Computed values

| Compound | Space group | System | Method | Remark | Magnetic moment [μB per atom] | experimental value |
|---|---|---|---|---|---|---|
| Fe2Sb2PS | Pm | - | PBEsol | - | 0.18 | - |
| Sn<sub>2</sub>CdMnN<sub>2</sub>P<sub>2</sub> | P3m1, no. 156 | 2 + 2 superlattice | PBEsol | - | 0.30 | - |
| Fe<sub>2</sub>SbTe | P-6m2, no. 187 | - | LDA | - | 0.58 | - |
| Cd<sub>2</sub>EuSbAs | P-3m1, no. 164 | 2 + 2 superlattice | PBE | - | 1.39 | - |
| CoMnY | Imma, no. 74 | - | PBEsol | - | 0.82 | - |
| Ti2CuRuNi2Al2 | P4mm | 1 + 1 superlattice | WC | - | 0.04 | - |
| TaTiCo4Al2 | P4/mmm | 2 + 2 superlattice | PBE | doubtful | 0.08 | - |
| FeCrN<sub>2</sub> | P3m1, no. 156 | - | BLYP | - | 0.43 | - |
| PtCo | P4/nmm, no. 129 | 4 + 4 superlattice | PBE | - | 1.00 | PtCo (CuAu type, P4/mmm): saturation moment per atom = 1 μB (0 K, ordered state) |
| Cr<sub>2</sub>Se<sub>2</sub>Te | - | free-standing 2D crystal, two layers, turned 180°, Te over Cr | LDA | - | 1.18 | - |
| Fe4CoCuNi2 | P4/mmm | 2 + 2 superlattice | PBE | - | 1.66 | - |
| Ni<sub>2</sub>Pd<sub>2</sub>CoMnFe<sub>2</sub> | Pmmm, no. 47 | 1 + 1 superlattice | PBEsol | - | 1.53 | - |
| Cu<sub>3</sub>Ni<sub>2</sub>Ir | P3m1, no. 156 | - | r²SCAN | - | 0.26 | - |
| PtNiCo<sub>2</sub>Ge<sub>2</sub>Si<sub>2</sub> | Pmm2, no. 25 | 1 + 1 superlattice | PBE | - | 0.06 | - |
| hcp Co | P6<sub>3</sub>/mmc, no. 194 | - | WC | - | 1.55 | saturation moment per atom = 1.72 μB (extrapolated to 0 K) |
| CoO<sub>2</sub> | - | free-standing 2D crystal | rev-vdW-DF2 | - | 0.33 | - |